CH2CO* + O* -> CHCO* + OH* on Co (0001) by harmonic transition-state theory on r2SCAN+rVV10//rev-vdW-DF2 (remark: the same calculation in rev-vdW-DF2 missed its lab check on barriers) -> log10 of the forward rate constant in s⁻¹ (200 °C, per site at unit coverages) 4.2, log10 of the forward rate constant in s⁻¹ (300 °C, per site at unit coverages) 5.8, log10 of the forward rate constant in s⁻¹ (400 °C, per site at unit coverages) 7.0, log10 of the backward rate constant in s⁻¹ (300 °C, per site at unit coverages) 1.1
the reaction TiBr4* + SiH3* → TiBr3* + SiH3Br* on Si-terminated C49-TiSi2(021) (axes a < c < b) by harmonic transition-state theory on r2SCAN+rVV10//rev-vdW-DF2 (remark: the same calculation in rev-vdW-DF2 missed its lab check on barriers; the barrier may be too low, as DFT didn't follow the whole path; a lower minimum lies just before the saddle; DFT didn't follow the whole path) -> log10 of the forward rate constant in s⁻¹ (200 °C, per site at unit coverages) 4.0, log10 of the forward rate constant in s⁻¹ (300 °C, per site at unit coverages) 5.4, log10 of the forward rate constant in s⁻¹ (400 °C, per site at unit coverages) 6.4
conversion of the ring species cyclo[C(O)CH2CHCHCHCHCH2CH]* to cyclo[C(O)CH2CHCHCHCHCHCH]* with release of H* onto Cu(111) by harmonic transition-state theory on RPBE//rev-vdW-DF2 -> log10 of the forward rate constant in s⁻¹ (200 °C) 4.2, log10 of the forward rate constant in s⁻¹ (300 °C) 5.8, log10 of the forward rate constant in s⁻¹ (400 °C) 7.0, log10 of the backward rate constant in s⁻¹ (300 °C, per site at unit coverages) 6.0
HCOOH* + Cl* -> HCOO* + HCl* on Mo (111) by harmonic transition-state theory on r2SCAN+rVV10//rev-vdW-DF2 (remark: the same calculation in rev-vdW-DF2 missed its lab check on barriers; freeing the products takes more than this barrier; no saddle, and the path may rise further; a reactant or product has no intact minimum) -> log10 of the forward rate constant in s⁻¹ (200 °C, per site at unit coverages) 0.1, log10 of the forward rate constant in s⁻¹ (300 °C, per site at unit coverages) 2.2, log10 of the forward rate constant in s⁻¹ (400 °C, per site at unit coverages) 3.7
CC(CF3)O(ads) → CF3CO(ads) + C(ads) on Ir(111) by harmonic transition-state theory on optB88-vdW//rev-vdW-DF2 (remark: the same calculation in rev-vdW-DF2 missed its lab check on barriers) -> log10 of the forward rate constant in s⁻¹ (200 °C) 6.4, log10 of the forward rate constant in s⁻¹ (300 °C) 7.5, log10 of the forward rate constant in s⁻¹ (400 °C) 8.4, log10 of the backward rate constant in s⁻¹ (300 °C, per site at unit coverages) 6.1
the reaction P2* → 2 P* on Si-terminated Mo3Si(110) by harmonic transition-state theory on optB88-vdW//rev-vdW-DF2 (remark: the same calculation in rev-vdW-DF2 missed its lab check on barriers; a bond is so stretched that an adsorbate may be little more than its pieces) -> log10 of the forward rate constant in s⁻¹ (200 °C) 10.2, log10 of the forward rate constant in s⁻¹ (300 °C) 10.6, log10 of the forward rate constant in s⁻¹ (400 °C) 10.9
the reaction Rh(EtCp)(cod)* → Rh(cyclo[CH2CH2CHCHCH2CHCHCH])(EtCp)* + H* on Rh(111), cod: 1,5-cyclooctadiene by harmonic transition-state theory on RPBE//rev-vdW-DF2 (remark: the reactant is unbound in this method, so this means little) -> log10 of the forward rate constant in s⁻¹ (200 °C) 5.3, log10 of the forward rate constant in s⁻¹ (300 °C) 6.6, log10 of the forward rate constant in s⁻¹ (400 °C) 7.5
SiH2Cl2(ads) → SiHCl2(ads) + H(ads) on Si-terminated RhSi(011) (MnP type, axes b < a < c) by harmonic transition-state theory on rev-vdW-DF2 (remark: this method missed its lab check on barriers) -> log10 of the forward rate constant in s⁻¹ (200 °C) 12.0, log10 of the forward rate constant in s⁻¹ (300 °C) 11.9, log10 of the forward rate constant in s⁻¹ (400 °C) 11.9, log10 of the backward rate constant in s⁻¹ (300 °C, per site at unit coverages) 1.8, log10 of the reaction probability per collision from the gas (300 °C) -0.3
reaction Cu(dmap)2* → Cu(CH3N(CH3)CH2CH(CH2)O)(dmap)* + H* on Al-terminated θ-CuAl2(001) precovered with 1.1 dmap per nm², 1.83 nm² cell, dmap: 1-dimethylamino-2-propoxide by harmonic transition-state theory on r2SCAN+rVV10//rev-vdW-DF2 (remark: the same calculation in rev-vdW-DF2 missed its lab check on clean surfaces' barriers; the surface itself rearranges; may be too fast, as any rise to the separated fragments isn't counted) -> log10 of the forward rate constant in s⁻¹ (200 °C) -5.0, log10 of the forward rate constant in s⁻¹ (300 °C) -1.9, log10 of the forward rate constant in s⁻¹ (400 °C) 0.3, log10 of the reaction probability per collision from the gas (300 °C, if the layer doesn't block it) 0.0
elementary step cyclo[CCHCHCHCHCH]_ads → cyclo[CCCHCHCHCH]_ads + H_ads at the Al-terminated Al3Ti(110) surface by harmonic transition-state theory on rev-vdW-DF2 (remark: this method missed its lab check on barriers) -> log10 of the forward rate constant in s⁻¹ (200 °C) 5.6, log10 of the forward rate constant in s⁻¹ (300 °C) 6.8, log10 of the forward rate constant in s⁻¹ (400 °C) 7.7, log10 of the backward rate constant in s⁻¹ (300 °C, per site at unit coverages) 8.3
formation of SiI2* and iPr-amd* from SiI2N(C(CH3)(NCH(CH3)2))(CH(CH3)2)* on the NiSi(111) surface terminated by Ni and Si atoms, iPr-amd: N,N'-diisopropylacetamidinate by harmonic transition-state theory on rev-vdW-DF2 (remark: this method missed its lab check on barriers; close to its periodic image, so may depend on the cell's size; further bonds break past the saddle) -> log10 of the forward rate constant in s⁻¹ (200 °C) 4.4, log10 of the forward rate constant in s⁻¹ (300 °C) 5.9, log10 of the forward rate constant in s⁻¹ (400 °C) 7.0
reaction NiO(dmap)* → Ni(dmap)* + O* on Ni(111), dmap: 1-dimethylamino-2-propoxide by harmonic transition-state theory on optB88-vdW//rev-vdW-DF2 (remark: the same calculation in rev-vdW-DF2 missed its lab check on barriers) -> log10 of the forward rate constant in s⁻¹ (200 °C) 9.6, log10 of the forward rate constant in s⁻¹ (300 °C) 10.2, log10 of the forward rate constant in s⁻¹ (400 °C) 10.6, log10 of the backward rate constant in s⁻¹ (300 °C, per site at unit coverages) 11.6
AlH2–N(CH3)3 bond cleavage in adsorbed AlH2(N(CH3)3), leaving AlH2* and N(CH3)3*, on the Al/Sc-terminated (111) surface of Al3Sc by harmonic transition-state theory on RPBE//rev-vdW-DF2 -> log10 of the forward rate constant in s⁻¹ (200 °C) 8.3, log10 of the forward rate constant in s⁻¹ (300 °C) 9.2, log10 of the forward rate constant in s⁻¹ (400 °C) 9.9, log10 of the backward rate constant in s⁻¹ (300 °C, per site at unit coverages) 10.5
β-Mo2N(001) surface reaction MoNF(ad) + H(ad) → MoN(ad) + HF(ad) (Mo/N termination) by harmonic transition-state theory on RPBE//rev-vdW-DF2 (remark: the saddle is only one stage's, and another may be higher; DFT didn't follow the whole path) -> log10 of the forward rate constant in s⁻¹ (200 °C, per site at unit coverages) -10.6, log10 of the forward rate constant in s⁻¹ (300 °C, per site at unit coverages) -6.3, log10 of the forward rate constant in s⁻¹ (400 °C, per site at unit coverages) -3.2, log10 of the backward rate constant in s⁻¹ (300 °C, per site at unit coverages) 13.1
CHC* + O* -> C2* + OH* on Ru (10-11) by harmonic transition-state theory on rev-vdW-DF2 (remark: this method missed its lab check on barriers) -> log10 of the forward rate constant in s⁻¹ (200 °C, per site at unit coverages) -2.8, log10 of the forward rate constant in s⁻¹ (300 °C, per site at unit coverages) -0.1, log10 of the forward rate constant in s⁻¹ (400 °C, per site at unit coverages) 1.9, log10 of the backward rate constant in s⁻¹ (300 °C, per site at unit coverages) 8.4
CH3O* → CH3* + O* on the N-terminated ε-TaN(10-11) surface by harmonic transition-state theory on optB88-vdW//rev-vdW-DF2 (remark: the same calculation in rev-vdW-DF2 missed its lab check on barriers) -> log10 of the forward rate constant in s⁻¹ (200 °C) 0.7, log10 of the forward rate constant in s⁻¹ (300 °C) 2.8, log10 of the forward rate constant in s⁻¹ (400 °C) 4.3, log10 of the backward rate constant in s⁻¹ (300 °C, per site at unit coverages) -11.5